Computed values

With LAK, we obtain for β-MoB (r2SCAN-optimized geometry with lattice parameters c < a < b) a product of bulk resistivity and electron mean free path for current along a, with constant mean free path of 9.35 ×10⁻¹⁶ Ω m², a ρ₀λ product along b (constant mean free path approximation) of 8.00 ×10⁻¹⁶ Ω m², a ρλ along the c axis at constant λ of 5.62 ×10⁻¹⁶ Ω m² and a resistivity-mean free path product ρλ in the constant-λ approximation (from the orientationally averaged conductivity) of 7.32 ×10⁻¹⁶ Ω m².
Calculations on the (101) surface of m-phase (P21/c) ZrO₂ (with water at a chemical potential of -1.0 eV from a free molecule's energy at 0 K, lowest termination found) with r2SCAN+rVV10 (remark: not checked against measurements) yield a surface energy of 1.94 J/m² and a water coverage of 0 H2O per nm².
Calculations on tetragonal P42/nmc ZrO₂ with Mg substituting 3.12% of the cation sites and charge-compensating vacancies on 1.56% of the O sites (epitaxial constraint: polar phase (001), biaxial strain -2%, orientation of lowest energy for this phase, 1 SQS, Zr₃₁MgO₆₃) with HSE06 on r2SCAN+rVV10 geometries (remark: the same calculation in r2SCAN+rVV10 missed its lab check) yield a ΔE vs. polar Pca21 film of 12.1 meV per formula unit.
Calculations on the isolated neutral F–Kr diatomic system (lowest electronic state identified) with scalar-relativistic r2SCAN yield an E(HOMO) at a distance of 1 Å of -2.69 eV, an E(HOMO) at a distance of 1.1 Å of -2.65 eV, an E(HOMO) at a distance of 1.2 Å of -2.69 eV, an E(HOMO) at a distance of 1.3 Å of -2.89 eV, an E(HOMO) at a distance of 1.4 Å of -3.41 eV and an E(HOMO) at a distance of 1.5 Å of -4.18 eV.
With r2SCAN+rVV10, we obtain for the reaction Mo(PhEt)2 → Mo(PhEt)* + PhEt* (Mo(PhEt)2 = bis(ethylbenzene)molybdenum) at a full inhibitor layer of bis(dimethylamino)dimethylsilane (bound by SiMe2(NMe2)2 → SiC4H12N* + C2H6N*; 1.1 per nm²) on clean TiN (100) facet (1.78 nm² supercell) (remark: not checked against measurements; from a constrained structure, not a true saddle) an activation energy E_a referenced to the adsorbed state of 4.56 eV.
With rev-vdW-DF2, we obtain for Cp adsorbed on Si-terminated Mo3Si(110) a q_ads (Bader) of -0.52 e, a ΔΦ (after minus before adsorption) at one adsorbate per 1.35 nm² of -0.30 eV and a top harmonic vibrational frequency of the adsorbed species of 3141 1/cm.
Calculations on the reaction cyclo[C(CH3)CH2CH2CHCH]* → MeCpH* + H* on Ir(211) (MeCpH: 1-methylcyclopentadiene) with harmonic transition-state theory on r2SCAN+rVV10//rev-vdW-DF2 (remark: the same calculation in rev-vdW-DF2 missed its lab check on barriers) yield a log10 of the forward rate coefficient in s⁻¹ at 200 °C of 13.0, a log10 of the forward rate coefficient in s⁻¹ at 300 °C of 13.0, a log10 of the forward rate coefficient in s⁻¹ at 400 °C of 12.9 and a log10 of the reverse rate coefficient in s⁻¹ per surface site at 300 °C, for unit coverages of the reacting species of 4.2.
Calculations on AlBr₂Cl/γ-TiAl(110) (Al-terminated) with r2SCAN+rVV10//rev-vdW-DF2 (remark: the same calculation in rev-vdW-DF2 missed its lab check; the slab's lower magnetic state isn't used) yield a ΔE_ads (negative for stable adsorption) of -2.21 eV and a formation energy referenced to solid Al and gas-phase HBr, HCl and H₂ of -5.33 eV.
Calculations on Ga-for-S substitution in a freestanding 2H-phase WS₂ monolayer with rev-vdW-DF2 (remark: such values missed their lab check) yield an E(−/2−) - E_VBM of 2.63 eV, an E_CBM - E(−/2−) of -0.77 eV and an ε(-1/-2) − E_vac of -3.30 eV.
Calculations on the aqueous reaction HCl + In(OH)2(OIn(OH)2(H2O))(H2O) → InCl(OH)2(H2O) + In(OH)3(H2O) (undissociated molecules at 1 mol/L in pure water, no explicit solvent) with ωB97M-V/SMD//B3LYP-D4 (remark: checked against only a few measurements) yield a reaction free energy at 25 °C of -58.9 kJ mol⁻¹ and an electronic reaction energy of -35.7 kJ mol⁻¹.
Calculations on a 3-atom Cu cluster on bare monoclinic HfO2(-111) (lowest form found, unreacted with the surface) with r2SCAN+rVV10 (remark: this method missed its lab check) yield a binding energy per atom relative to isolated adatoms (positive = bound) of 0.83 eV, a reaction energy for cluster(N) → cluster(N−1) + isolated adatom, all adsorbed of 0.85 eV, a formation energy per metal atom (reference: bulk metal) of 1.63 eV and an E_b = (E_slab + n E_atom − E_cluster/slab)/n of 2.50 eV.
With detailed balance with unit sticking on optB88-vdW//rev-vdW-DF2, we obtain for CH₃CHCHCCH* on Al/Ir-terminated IrAl(110) (remark: the same calculation in rev-vdW-DF2 missed its lab check on binding energies) a lg(k_des/s⁻¹) at T = 200 °C of -7.4, a lg(k_des/s⁻¹) at T = 300 °C of -2.7 and a lg(k_des/s⁻¹) at T = 400 °C of 0.7.